compound  space group  method  modulus of rigidity (G) [GPa]  Young's modulus [GPa]  expt.
V6Mo5Ir  No. 71  DFT (r2SCAN)  105  275  -
Sc3ZrBN3  No. 221  DFT (r2SCAN)  137  333  -
BaZn(SeO3)2  No. 14  DFT (r2SCAN)  15  40  -
C3S2  Cmce  r2SCAN+rVV10  4  10  -
Na2ZrI6  R-3  r2SCAN+rVV10  7  19  -
Mg2Be17  No. 166  r2SCAN+rVV10  96  219  -
monazite-type yttrium phosphate  -  DFT (r2SCAN)  66  171  -
KSi2BO6  No. 19  DFT (r2SCAN)  52  122  -
Ag2P2O7  No. 12  DFT (r2SCAN)  34  91  -
1T-niobium ditelluride  -  r2SCAN+rVV10  25  60  -
zinc blende lithium fluoride  -  DFT (r2SCAN)  22  58  LiF (Fm-3m): shear modulus = 48.5 GPa, Young's modulus = 110 GPa
BaGe7N10  No. 7  DFT (r2SCAN)  72  182  -
orthorhombic yttrium molybdate  No. 60  DFT (r2SCAN)  16  41  -
Zr2GeTe  No. 194  r2SCAN+rVV10  48  123  -
Ba8FeNb7O28  Cm  DFT (r2SCAN)  14  37  -
Sm2Ir3Ga9  No. 63  DFT (r2SCAN)  79  199  -